Calculated properties

DD-r²SCANH gives the neutral V<sub>O</sub> defect in actinium oxybromide (P4/nmm, tetragonal) (supercell of 24 atoms) a calculated largest energy gap near the Fermi level of 4.090 eV and a calculated electronic gap between occupied and empty levels of 2.307 eV.
r²SCAN+SOC gives SrRuGe<sub>3</sub> (P6<sub>3</sub>/mmc, hexagonal) (remark: doubtful: the average over energy may be far from the value at the Fermi level itself, and can even change the other way) a density of electronic states g(E) within roughly 0.4 eV on either side of the Fermi level of 0.349 states/eV per atom.
hybrid DFT (HSE06) predicts that a (001) film of GeTe2 (about 12 Å thick, with Se for the outermost Te) has an ionization energy of 5.54 eV.
hybrid DFT (HSE06) gives the neutral V<sub>Si</sub> defect in lutetium pyrosilicate (P4<sub>1</sub>2<sub>1</sub>2, tetragonal) (supercell of 44 atoms) a mean outward displacement of first-shell atoms from the defect site of -0.195 Å and a maximum change in position of a host atom of 1.428 Å.
DFT (PBEsol) predicts that BaYPt<sub>2</sub>P<sub>2</sub> (P-3m1, trigonal) has an elastic stiffness coefficient c<sub>33</sub> of 133.8 GPa, an elastic stiffness coefficient c<sub>44</sub> of 39.75 GPa, a VRH Poisson's ratio of 0.320, a longitudinal sound velocity v<sub>l</sub> (polycrystalline) of 4.308 km/s, a polycrystalline transverse sound velocity of 2.215 km/s and a θ<sub>D</sub> from elastic constants of 267.9 K.
DFT (r2SCAN) gives the neutral Zn<sub>Sb</sub> defect in Rh<sub>4</sub>Zn<sub>3</sub>Sb (I4/mmm, tetragonal) (supercell size: 32 atoms, reference: pure elements) a defect formation enthalpy ΔH<sub>f</sub> of 0.15 eV.
SOGGA gives the Ag<sub>Pt</sub> defect (site 2 of 3) in Ca<sub>2</sub>Pt<sub>4</sub>ZnSi<sub>3</sub> (P-4m2, tetragonal) (1 of 16 replaced) (remark: doubtful: it includes the strain energy of another functional's geometry) a substitution energy E<sub>sub</sub> of 1.51 eV.
DFT (PBEsol) gives a (100) film of cobalt distannide (around 13 angstroms thick, outermost tin swapped out for scandium) a density of electronic states g(E) within roughly 0.2 eV on either side of the Fermi level of 0.591 states/eV per atom.